DFT results

crystal; space group; theory; result
HfAg₂; P6/mmm; DFT (r2SCAN); formation energy from the elements 0.03 eV atom⁻¹
InGaPBi; P222₁; DFT (LDA); near-Fermi-level density of states (DOS, window half-width ≈ 0.2 eV) 0.061 states/eV per atom